the reaction COH* → CO* + H* on Si-terminated C54-TiSi2(111) was studied in RPBE//rev-vdW-DF2, where its ETS − EIS, with the adsorbed reactant as initial state equals 0.73 eV.

Within optB88-vdW//rev-vdW-DF2, Al–acac cleavage in Al(CH₃CH(CH₂)CH₃)2(acac)* yielding Al(CH₃CH(CH₂)CH₃)2* + acac* on the Al/Sc-terminated Al₃Sc(111) slab (acac: acetylacetonate) (remark: the same calculation in rev-vdW-DF2 missed its lab check; DFT didn't follow the whole path) is found to have an ETS − EIS, with the adsorbed reactant as initial state of 0.36 eV and a transition-state level on the energy profile, with the gas-phase reactant as zero of -1.36 eV.

Within RPBE//rev-vdW-DF2, the reaction AlH2(dmap)* → AlH2* + dmap* on Al-terminated θ-CuAl2(001) (dmap: 1-dimethylamino-2-propoxide) (remark: DFT didn't follow the whole path) is found to have an ETS − EIS, with the adsorbed reactant as initial state of 1.38 eV and a transition-state level on the energy profile, with the gas-phase reactant as zero of 0.22 eV.

dissociation of adsorbed W(CH₃C(CH₂)(CH₃)N) into W* and CH₃C(CH₂)(CH₃)N* on W(110) was studied in rev-vdW-DF2 (remark: this method missed its lab check; the saddle is mainly another motion than the bond's breaking), where its ETS − EIS, with the adsorbed reactant as initial state equals 0.15 eV.

the fragmentation of surface-bound Mo(NH)(CO)3 into surface-bound Mo(CO)3 and NH on the (001) face of beta-Mo2N terminated by molybdenum and nitrogen was studied in RPBE//rev-vdW-DF2, where its ETS − EIS, with the adsorbed reactant as initial state equals 0.61 eV.

the elementary step BHF* + * → BH* + F* on Ir(111) was studied in optB88-vdW//rev-vdW-DF2 (remark: the same calculation in rev-vdW-DF2 missed its lab check; only an estimate, as no saddle converged), where its ETS − EIS, with the adsorbed reactant as initial state equals 0.96 eV.

the reaction RuCl2(CO)2* → RuCl(CO)2* + Cl* on Ru/Si-terminated CsCl-type RuSi(110) was studied in optB88-vdW//rev-vdW-DF2 (remark: the same calculation in rev-vdW-DF2 missed its lab check; the saddle has no imaginary mode on a rigid slab), where its ETS − EIS, with the adsorbed reactant as initial state equals 0.71 eV.

the elementary step cyclo[CH₂CH₂CH₂CH₂CH]_ads → cyclo[CH₂CH₂CH₂CHCH]_ads + H_ads at the Si-terminated Mo₃Si(110) surface was studied in RPBE//rev-vdW-DF2, where its ETS − EIS, with the adsorbed reactant as initial state equals 1.21 eV.

the reaction Ni(Me-amd)* → Ni* + Me-amd* on Ni/Si-terminated NiSi(111) (Me-amd: N,N'-dimethylacetamidinate) was studied in rev-vdW-DF2 (remark: this method missed its lab check), where its ETS − EIS, with the adsorbed reactant as initial state equals 0.63 eV.

Within r²SCAN+rVV10//rev-vdW-DF2, the reaction Ni(CH3NC(CH3)NCH2)(Me-amd)* → Ni(Me-amd)* + CH3NC(CH3)NCH2* on Ni-terminated δ-Ni2Si(100) (axes b < a < c) (Me-amd: N,N'-dimethylacetamidinate) (remark: the same calculation in rev-vdW-DF2 missed its lab check) is found to have an ETS − EIS, with the adsorbed reactant as initial state of 0.45 eV.

Within rev-vdW-DF2, NH_ads → H_ads + N_ads on the (111) surface of molybdenum (remark: this method missed its lab check) is found to have an ETS − EIS, with the adsorbed reactant as initial state of 0.77 eV.

Co(CO)₂(NO)(ads) → Co(CO)₂(ads) + NO(ads) on mixed-terminated (Al/Co) CoAl(110) was studied in rev-vdW-DF2 (remark: this method missed its lab check), where its ETS − EIS, with the adsorbed reactant as initial state equals 0.89 eV.

Within optB88-vdW//rev-vdW-DF2, the reaction Al(C2H5)* → Al* + C2H5* on Al-terminated Al3Ti(110) (remark: the same calculation in rev-vdW-DF2 missed its lab check) is found to have an ETS − EIS, with the adsorbed reactant as initial state of 1.06 eV.

the reaction Rh(MeCp)* → Rh(cyclo[C(CH2)CHCHCHCH])* + H* on Rh(111) was studied in RPBE//rev-vdW-DF2, where its ETS − EIS, with the adsorbed reactant as initial state equals 1.20 eV.

the reaction Ru(dmbd)(CO)3* → Ru(CH3C(CH)C(CH2)CH3)(CO)3* + H* on Ru(0001) precovered with 7.5 H per nm² (1.59 nm² cell, dmbd: 2,3-dimethylbutadiene) was studied in r²SCAN+rVV10//rev-vdW-DF2 (remark: the same calculation in rev-vdW-DF2 missed its lab check on clean surfaces' barriers; a ligand is bound by another atom than usual; DFT didn't follow the whole path), where its ETS − EIS, with the adsorbed reactant as initial state equals 0.40 eV.

Within RPBE//rev-vdW-DF2, loss of one H atom from adsorbed CNH to the surface, forming CN* and H*, on Al-terminated RuAl(100) (remark: a much lower path may exist) is found to have an ETS − EIS, with the adsorbed reactant as initial state of 1.36 eV.

Mo–F bond scission in MoF* to give Mo* and F* on Si-terminated hexagonal MoSi₂(101̄1) was studied in optB88-vdW//rev-vdW-DF2 (remark: the same calculation in rev-vdW-DF2 missed its lab check; the saddle has no imaginary mode on a rigid slab; an earlier saddle may be higher), where its ETS − EIS, with the adsorbed reactant as initial state equals 1.03 eV.

the elementary step CNH₂* + * → CNH* + H* on Co(0001) was studied in r²SCAN+rVV10//rev-vdW-DF2 (remark: the same calculation in rev-vdW-DF2 missed its lab check), where its ETS − EIS, with the adsorbed reactant as initial state equals 1.20 eV.

the reaction Al(CH3)2(Cp)* → Al(CH3)(Cp)* + CH3* on Al/Ni-terminated NiAl(110) was studied in rev-vdW-DF2 (remark: this method missed its lab check), where its ETS − EIS, with the adsorbed reactant as initial state equals 0.38 eV and its transition-state level on the energy profile, with the gas-phase reactant as zero equals -0.88 eV.

loss of one H atom from adsorbed CH₃N to the surface, forming CH₂N* and H*, on Si-terminated NiSi₂(111) was studied in r²SCAN+rVV10//rev-vdW-DF2 (remark: the same calculation in rev-vdW-DF2 missed its lab check), where its ETS − EIS, with the adsorbed reactant as initial state equals 0.43 eV.

Within r²SCAN+rVV10//rev-vdW-DF2, *CH₂OH → *CHOH + *H on the Co/Si-terminated CoSi(100) facet (remark: the same calculation in rev-vdW-DF2 missed its lab check; the slab's lower magnetic state isn't used) is found to have an ETS − EIS, with the adsorbed reactant as initial state of 0.56 eV.

CH₂NC* → CH₂* + CN* on Cu(111) was studied in r²SCAN+rVV10//rev-vdW-DF2 (remark: the same calculation in rev-vdW-DF2 missed its lab check), where its ETS − EIS, with the adsorbed reactant as initial state equals 0.95 eV.

the surface reaction SiHCl* → SiH* + Cl* on the Si-terminated MnP-type RhSi(011) surface (axes b < a < c) was studied in RPBE//rev-vdW-DF2, where its ETS − EIS, with the adsorbed reactant as initial state equals 0.35 eV.

Within r²SCAN+rVV10//rev-vdW-DF2, Cl atom transfer from adsorbed WOCl₃ to the Si-terminated (112) surface of tetragonal WSi₂, leaving WOCl₂* (remark: the same calculation in rev-vdW-DF2 missed its lab check; the surface itself rearranges; the top lies below the separated reactants or products) is found to have an ETS − EIS, with the adsorbed reactant as initial state of -0.02 eV.

loss of one H atom from adsorbed CH₃C(C)CH₃ to the surface, forming CH₃C(C)CH₂* and H*, on Si-terminated Mo₅Si₃(110) was studied in optB88-vdW//rev-vdW-DF2 (remark: the same calculation in rev-vdW-DF2 missed its lab check), where its ETS − EIS, with the adsorbed reactant as initial state equals 1.05 eV.

the reaction Hf(N(CH3)2)2(NH2)* → Hf(N(CH3)2)(NH2)* + N(CH3)2* on Hf/N-terminated HfN(100) was studied in rev-vdW-DF2 (remark: this method missed its lab check; the program warned about an electronic state), where its ETS − EIS, with the adsorbed reactant as initial state equals 0.81 eV.

*Al(CH₃)Cl → *Al(CH₃) + *Cl on the Al/Rh-terminated RhAl(110) facet was studied in RPBE//rev-vdW-DF2, where its ETS − EIS, with the adsorbed reactant as initial state equals 0.14 eV.

the surface reaction Ta(NH₃)I₃(ads) → Ta(NH₂)(HI)I₂(ads) on N-terminated ε-TaN(101̄1) was studied in rev-vdW-DF2 (remark: this method missed its lab check; only an estimate, as no saddle converged), where its ETS − EIS, with the adsorbed reactant as initial state equals 2.27 eV.

Within rev-vdW-DF2, Al(CH₃)₂ClF(ads) → Al(CH₃)ClF(ads) + CH₃(ads) on Al₃Ta(110) with Al termination (remark: this method missed its lab check) is found to have an ETS − EIS, with the adsorbed reactant as initial state of 0.88 eV.

Within optB88-vdW//rev-vdW-DF2, *SiH₂F → *SiH₂ + *F on the Si/Ti-terminated Ti₅Si₃(0001) facet (remark: the same calculation in rev-vdW-DF2 missed its lab check; the program warned about an electronic state; the barrier may be too low, as DFT didn't follow the whole path) is found to have an ETS − EIS, with the adsorbed reactant as initial state of 0.40 eV.